First-principles data

According to transition-state theory on HSE06-D3(BJ)//r2SCAN+rVV10, the reaction H2(g) + Cl* → H* + HCl(g) (exchange with a surface group; the two bonds swap partners) at a surface Si atom on Cl-passivated Si(001)-(2×1) with +3.0% biaxial in-plane strain (in-plane supercell area 2.51 nm²) (remark: not checked against measurements) has a base-10 logarithm of the per-site rate (s⁻¹, per free site) of barrier crossing from the gas at 1 Torr and 400 °C of -9.7, a base-10 logarithm of the per-site rate (s⁻¹, per free site) of barrier crossing from the gas at 1 Torr and 600 °C of -6.5, a base-10 logarithm of the per-site rate (s⁻¹, per free site) of barrier crossing from the gas at 1 Torr and 800 °C of -4.5 and a base-10 logarithm of the per-site rate (s⁻¹, per free site) of barrier crossing from the gas at 1 Torr and 1000 °C of -3.1.

According to r2SCAN+rVV10, the reaction SiCl2(g) → SiCl2* (addition to dangling bonds; one Si atom bonds to the bare site) at a bare C atom on otherwise H-saturated 4H-SiC(000-1) (next to an H-covered C atom, in-plane cell area 0.98 nm²) (remark: not checked against measurements) has an overall reaction energy, from the separated reactants to the product of -2.59 eV.

At the HISS level, an As<sub>N</sub> center in alpha-GaN (net magnetization 1 μB (q = +1), 0 μB (q = 0)) (remark: such values missed their lab check) shows a photon energy of vertical emission on electron capture at charge +1, if radiative of 2.84 eV, a vertical optical transition energy for electron ionization at q = 0 of 3.93 eV, a vertical PL energy, valence band hole captured by the defect at q = 0 of 0.13 eV and an optical ionization energy (vertical) for hole detrapping from charge +1 of 1.22 eV.

At the RPBE//rev-vdW-DF2 level, CH<sub>3</sub>CH<sub>2</sub>CH<sub>2</sub>CH(ads) on Ru(10-11) (remark: the same calculation in rev-vdW-DF2 missed its lab check; some starts fell apart, so it may be short-lived) shows a formation energy with CH<sub>4</sub>(g) and H<sub>2</sub>(g) as reference states of 3.12 eV.